Computed values

r2SCAN run on PtSi (#59), at the lattice parameters of NiSi finished: electronic density of states near the Fermi level (within about 0.2 eV) = 0.080 states/eV per atom, isotropic shear modulus μ (Hill approximation) = 160.3 GPa, Young's modulus E in the Hill approximation = 440.6 GPa, Poisson's ratio (Hill) = 0.375, vL (polycrystal) = 6.990 km s⁻¹, transverse sound velocity vt of the polycrystalline aggregate = 3.130 km s⁻¹
rev-vdW-DF2 run on FeCoSe2 (#115), at the lattice parameters of MnFeSe2 (remark: doubtful) finished: electronic density of states near the Fermi level (within about 0.2 eV) = 0.580 states/eV per atom, average Fermi velocity = 3.019 10⁵ m/s
PBEsol run on NiCu (#187) (remark: doubtful) finished: electronic density of states near the Fermi level (within about 0.2 eV) = 0.829 states/eV per atom
r2SCAN run on NbTaN2 (#187), +3.6% uniaxial deformation along [1-100], cell otherwise fixed (remark: doubtful) finished: electronic density of states near the Fermi level (within about 0.2 eV) = 0.041 states/eV per atom
LDA run on HfVCN (#160) finished: electronic density of states near the Fermi level (within about 0.2 eV) = 0.443 states/eV per atom, average Fermi velocity = 4.054 10⁵ m/s
PBE run on GaCuSe2 (#194), +3% biaxial strain parallel to (0001), zero out-of-plane strain (remark: doubtful) finished: electronic density of states near the Fermi level (within about 0.2 eV) = 0.038 states/eV per atom
PBEsol run on VSe2, ultrathin sheet, uniaxial Δa/a0 = +1% at fixed transverse dimensions, with a the shortest lattice vector (remark: not the ground state; doubtful) finished: electronic density of states near the Fermi level (within about 0.2 eV) = 0.696 states/eV per atom, spin polarisation near the Fermi level = -11.49 %, maximum site-projected spin moment = 0.312 μ_B
PBE run on HfZr2VN4 (P4mm), +2% biaxial strain in the (001) plane, other dimensions held finished: electronic density of states near the Fermi level (within about 0.2 eV) = 0.478 states/eV per atom, spin polarisation near the Fermi level = 33.98 %, maximum site-projected spin moment = 1.722 μ_B, total energy per atom referenced to zero strain = 15.67 meV/atom, average in-plane stress (σxx + σyy)/2 (tensile > 0) = 10.74 GPa
r2SCAN run on Nb3Ni3SnGeSi2 (Pm) finished: electronic density of states near the Fermi level (within about 0.2 eV) = 0.532 states/eV per atom
PBE run on murashkoite (FeP), +3.38% shear deformation between [010] and [001] (remark: doubtful) finished: electronic density of states near the Fermi level (within about 0.2 eV) = 0.236 states/eV per atom
SCAN run on TaBiTe4 (#187) finished: electronic density of states near the Fermi level (within about 0.2 eV) = 0.827 states/eV per atom
LDA run on CuBiS2 (P3m1) finished: electronic density of states near the Fermi level (within about 0.2 eV) = 0.516 states/eV per atom, average Fermi velocity = 3.770 10⁵ m/s